crystal	space group	method	result
Zn6S3TeSe2	C2	LDA	hole effective mass (harmonic mean over directions) 0.274 m0
BaCa2S3	Immm	r²SCAN	hole effective mass (harmonic mean over directions) 0.774 m0
InSiP	R3m	GGA-PBEsol	hole effective mass (harmonic mean over directions) 0.206 m0; Hill shear modulus 39.39 GPa; aggregate Young's modulus Y (VRH) 99.99 GPa; elastic stiffness c11 126.3 GPa; elastic stiffness c12 46.83 GPa
RbPBr6	C2/m	r²SCAN	hole effective mass (harmonic mean over directions) 1.022 m0; Hill shear modulus 3.62 GPa; aggregate Young's modulus Y (VRH) 9.64 GPa; ν_VRH 0.330; speed of sound (longitudinal, polycrystalline) 2.001 km s⁻¹
Pb7S2SeTe4	R3m	r²SCAN	hole effective mass (harmonic mean over directions) 0.183 m0
CsBa2TaO5	Immm	r²SCAN	hole effective mass (harmonic mean over directions) 2.472 m0
Cs4Mg2SnSi	Amm2	GGA-PBEsol	hole effective mass (harmonic mean over directions) 0.646 m0; Hill shear modulus 5.39 GPa; aggregate Young's modulus Y (VRH) 14.11 GPa; ν_VRH 0.308; speed of sound (longitudinal, polycrystalline) 2.348 km s⁻¹
Ag2ZnSiS4	I-42m	r2SCAN+SOC	hole effective mass (harmonic mean over directions) 1.096 m0
Cd2HgZnS4	R3m	LDA	hole effective mass (harmonic mean over directions) 0.239 m0
Cs2KZrOH5	I4mm	GGA-PBEsol	hole effective mass (harmonic mean over directions) 1.460 m0
InAlCl6	C2	r2SCAN+D3(BJ)	hole effective mass (harmonic mean over directions) 2.142 m0
Pb3Bi2Te6	R-3m	SCAN+rVV10	hole effective mass (harmonic mean over directions) 0.099 m0
HfZr2Ru3Fe3Si3	Imm2	r²SCAN	hole effective mass (harmonic mean over directions) 0.272 m0; frequency of the highest optical mode at Γ in the computed cell 343.6 cm⁻¹; excess enthalpy over a mechanical mixture of F-43m ZrRuFeSi and F-43m HfRuFeSi -0.073 meV per atom
Zn2Cd3S3Se2	R3m	OFR2	hole effective mass (harmonic mean over directions) 0.327 m0
Be2CdHgS4	I-4	GGA-PBEsol	hole effective mass (harmonic mean over directions) 0.498 m0; Hill shear modulus 34.43 GPa; aggregate Young's modulus Y (VRH) 89.90 GPa; elastic stiffness c11 114.3 GPa; elastic stiffness c12 64.71 GPa
Be2Zn4S2TeSe3	C2	r²SCAN	hole effective mass (harmonic mean over directions) 0.359 m0; frequency of the highest optical mode at Γ in the computed cell 513.0 cm⁻¹; excess enthalpy over a mechanical mixture of Imm2 BeZn2SSe2 and Imm2 BeZn2STe2 8.549 meV per atom